DFT results

SrCa3Mg6Ga2 (R3m) | rMS-RPBEl | E_form: -0.18 eV per atom
InGa3Sb2As2 (R3m, no. 160) | PET-OMat-S (machine-learned potential) | compression modulus: 48 GPa
HfZr2VN4 (P-6m2, no. 187) | r2SCAN+SOC | cell volume per atom: 11.1 Å³ per atom
Ga4NSbPAs (I-4, no. 82) | HSE06 | harmonic mean of the directional hole effective masses: 0.577 mₑ | mixing energy relative to Ga4NP2As and Ga4NSb2As in the I-42m structure: 13.82 meV/atom
Ba2CuS3 (Immm) | GGA-PBEsol (remark: without LO-TO splitting) | highest Γ-point phonon frequency: 312 1/cm
Ba2Cu3Ga (Pmm2, no. 25) | GGA-PBEsol | average DOS within approximately ±0.2 eV of the Fermi level: 0.611 states/eV per atom | arithmetic mean of the Voigt and Reuss shear moduli: 15.37 GPa | polycrystalline Young's modulus (Hill): 41.28 GPa | Voigt-Reuss-Hill Poisson ratio ν_VRH: 0.343 | longitudinal acoustic velocity (polycrystalline average): 3.239 km s⁻¹ | S-wave velocity of the polycrystalline material: 1.584 km s⁻¹
Fe2BiSbO8 (Immm, no. 71), +2.4% axial strain in the [100] direction | r²SCAN | cell volume per atom: 11.6 Å³ per atom
HfZrMoN3 (P-6m2, no. 187) | r2SCAN+SOC | average DOS within approximately ±0.4 eV of the Fermi level: 0.527 states/eV per atom
InGa4Bi5 (I-4m2), on the lattice of InGa4Sb5 | HSE06 | average DOS within approximately ±0.2 eV of the Fermi level: 0.016 states/eV per atom
In2Al5Sb7 (R3m, no. 160) | GAM | cell volume per atom: 32.9 Å³ per atom
AlZrZnSn (Pmmm, no. 47) | r²SCAN | average DOS within approximately ±0.2 eV of the Fermi level: 0.432 states/eV per atom | mean Fermi speed: 6.286 10⁵ m/s | direction-averaged ω_p: 6.171 eV | orientation-averaged ρλ product: 10.84 10⁻¹⁶ Ω m²
Zn2In3 (P-3m1) | r²SCAN | out-of-plane (c-axis) ρλ product: 7.901 10⁻¹⁶ Ω m²
Rb2MoCl4Br2 (I4/mmm, no. 139) | HSE06 | E_form: -1.50 eV per atom
In4PAs3 (Pm, no. 6) | r2SCAN+D3(BJ) | theoretical minimum direct energy gap: 0.320 eV
Rb2CAs2 (C2/m) | r²SCAN (remark: doubtful) | m_e*: 1.29 mₑ
MnAl2S2Se2 (P1, no. 1) | r²SCAN | highest spin magnetic moment among all atomic sites: 4.386 μ_B